First-principles data

Crystal  System  Theory  Remark  Cl 2p3/2 BE (vs. E_vac of the adsorbate-free surface, one-point calibration to experiment) [eV]
bare amorphous HfO2  Cl atom (in Cl3Hf; bonded to Hf, and to Hf of the surface) of reacted HfCl4 (split into Cl3Hf (on Hf and O) and Cl (on Hf)), coverage 0.84 per nm²  PBEsol ΔSCF on r2SCAN+rVV10 geometries  its lab check passed, but had no case like this; one small patch, and a learned potential made the glass; other products may be lower  205.02